DFT results

RuPd2NiGe2 (100) surface [No. 137], t_film = 5.5 Å by HSE06 → theoretical bandgap energy 0.00 eV
NaICl2 [P63/mmc], (11-20) surface, 10.9 Å film by MS0 (remark: doubtful: it includes the strain energy of another functional's geometry) → surface energy γ 0.11 J m⁻²
LaAgCdP2 [P3m1], neutral P vacancy (next to 3 Ag, 1 Cd and 3 La), 45-atom cell by WC (remark: doubtful) → total magnetic moment per cell 0.237 μB, maximum atom-resolved spin moment 0.037 μB
CdSn3Se4 (10-10) surface [No. 166], t_film = 6.0 Å by r2SCAN → conduction band minimum below the vacuum level 4.67 eV
Pd6TeS5 [No. 155] by PBEsol → average volume per atom 16.7 Å³/atom
Sc2ZrIn (100) surface [No. 139], t_film = 10.9 Å by PBEsol → surface energy γ 1.52 J m⁻²
TaNbCo2Cu2 [Cm], neutral Co-on-Nb antisite (next to 3 Co, 9 Cu, 1 Nb and 3 Ta), 36-atom cell by r2SCAN → mean radial shift ⟨Δr⟩ of the defect's first neighbours (negative if inward) -0.054 Å, largest host-atom relaxation distance 0.329 Å
UCoGa5 [No. 123] by r2SCAN → electronic density of states near the Fermi level (within about 0.4 eV) 0.751 states/eV per atom
tantalum tetratelluride [No. 66], chromium dopant on a tantalum site (Cr_Ta), sublattice concentration 1/8 by r2SCAN (remark: doubtful: the cells may differ in a second way, such as a distortion that only some of them made, so their differences needn't come from the stated change) → substitutional energy 0.69 eV
zeta′-Au5Sn, rhenium dopant on a gold site (Re_Au) (next to 10 Au and 2 Sn), sublattice concentration 1/20 by r2SCAN (remark: doubtful) → substitutional energy 2.61 eV
ordered Hg0.4Zn0.6Se0.2Te0.8 [No. 160] by PET-MAD-S 1.6 (machine-learned potential) → second-order elastic constant C44 16.13 GPa, Poisson's ratio (Voigt–Reuss–Hill average) 0.317, longitudinal acoustic velocity (polycrystalline average) 3.263 km s⁻¹, S-wave velocity of the polycrystalline material 1.688 km s⁻¹, Debye temperature from elastic constants 181.0 K
Mg4Sc3Ag (110) surface [No. 123], t_film = 9.8 Å by LDA → electronic density of states near the Fermi level (within about 0.2 eV) 1.137 states/eV per atom